DFT results

compound  system  theory  remark  result
Cl adlayer on CsCl-type RuSi (110) with a mixed Ru–Si termination  lateral cell area: 0.97 nm²  r2SCAN+rVV10//rev-vdW-DF2  not checked against measurements  mean formation energy per adsorbate (1.0 per nm², against Cl2(g)) -1.76 eV; mean formation energy per adsorbate (3.1 per nm², against Cl2(g)) -1.83 eV; mean formation energy per adsorbate (4.1 per nm², against Cl2(g)) -1.87 eV; mean formation energy per adsorbate (5.1 per nm², against Cl2(g)) -1.82 eV; mean formation energy per adsorbate (6.2 per nm², against Cl2(g)) -1.79 eV; mean formation energy per adsorbate (7.2 per nm², against Cl2(g)) -1.74 eV
free pair of neutral ruthenium and iodine atoms  projectile: I, target: Ru at rest, energy: lab frame, scattering: classical, potential: repulsive part, state: lowest found  scalar-relativistic r2SCAN  not checked against measurements  nuclear stopping cross section (at 226 eV) 605 eV Å²; nuclear stopping cross section (at 677 eV) 1180 eV Å²; nuclear stopping cross section (at 2256 eV) 2180 eV Å²; nuclear stopping cross section (at 6767 eV) 3560 eV Å²
zinc- and zirconium-codoped wurtzite AlN, with 12.5% and 12.5% of cation sites occupied, respectively  zero external stress, random alloy modelled by one Al₃₆Zn₆Zr₆N₄₈ SQS, no domain walls  r²SCAN  not checked against measurements  piezoelectric constant e33 2.08 C/m²; piezoelectric constant e31 -0.73 C/m²; piezoelectric constant e15 -0.28 C/m²; piezoelectric constant e31,f of a clamped film -1.63 C/m²
gas-phase reaction SiCl(CH3)3 + cyclo[CH2SiH2CH2SiH2] → Si(CH3)3(CH2SiH2CH2SiH2Cl)  second reactant: a molecular model of a carbosilane ring of two Si; surface modeled: a low-k organosilicate  ωB97X-D3(BJ)  -  Hirshfeld charge on the less positive Si at the reaction site in the product 0.35 e; Hirshfeld charge on the more positive Si at the reaction site in the product 0.38 e